Calculated properties

Formula, Space group, System, Theory, Remark, Result, expt.
HfGe₃O₈, No. 65, -, PBEsol, -, mean atomic volume 10.2 Å^3/atom, -
SnGa₂MgN₄, No. 25, -, HISS, -, "calculated direct gap E_g,dir 2.669 eV; Hill-averaged shear modulus G_H 90.74 GPa; Young's modulus (Voigt–Reuss–Hill average) 231.7 GPa; polycrystalline Poisson's ratio ν (Hill average) 0.277; aggregate compressional wave velocity V_P 7.191 km/s; v_t (polycrystal) 3.996 km/s", -
GaTlSSe, No. 12, +3% [100] uniaxial strain, DD-r2SCANH, -, calculated energy band gap 1.05 eV, -
AlGaS₃, No. 155, -, HSE06, -, "calculated direct gap E_g,dir 2.656 eV", -
Ca₃SSe₂, No. 164, at 0.5 GPa, HSE06+BSE, -, BSE refractive index at 589 nm 2.486, -
Pd2Cl5F3, Cm, "-3.6% biaxial strain in the (001) plane, other dimensions held", PBEsol, without LO-TO splitting, highest-frequency Γ mode without LO–TO splitting 613 cm-1, -
ordered Cs₀.₅Na₀.₅Cl, No. 129, -, optPBE-vdW, without LO-TO splitting, highest-frequency Γ mode without LO–TO splitting 234 cm-1, -
scheelite-type scandium vanadate, -, +2% (110) biaxial strain, r2SCAN+D3(BJ)-ATM, -, ⟨ε_∞⟩ 5.505; direction-averaged n(0) 2.346, -
Sr2HfZr2O8, C2/m, -, r2SCAN, -, formation enthalpy -3.59 eV atom⁻¹, -
Mo₂Zr₅, No. 139, -, optB86b-vdW, -, mean density of states in a window of roughly ±0.2 eV centred on E_F 1.583 states/eV per atom, -
ordered Ga₀.₅Al₀.₅N, No. 59, -1% (100) biaxial strain, r2SCAN, -, distance from N to its farthest first-shell neighbor 2.109 angstrom; ε_⊥ (normal to the (100) plane) 0.371 %, -
R-niobium pentoxide, -, "+2% [010] uniaxial strain, lateral dimensions fixed", HSE06, -, "calculated direct gap E_g,dir 4.383 eV", "unstrained Nb2O5 (orthorhombic, Pbam): band gap = 3.5 eV"
BiGeTe₂, No. 166, -, r2SCAN, without LO-TO splitting, highest-frequency Γ mode without LO–TO splitting 142 cm-1, -
ScY₇O₄, No. 5, -, HSE06, -, "mean density of states in a window of roughly ±0.4 eV centred on E_F 0.419 states/eV per atom; energy of mixing ΔE_mix (reference states: Sc₂O and Y₂O, both in space group I41/amd) 12.88 meV per atom", -
RbCsSbF₅, No. 38, -1.6% (100) biaxial strain, r2SCAN, -, mean atomic volume 19.8 Å^3/atom, -
CuSbSn, No. 216, -, r2SCAN-L, -, mean atomic volume 23.4 Å^3/atom, -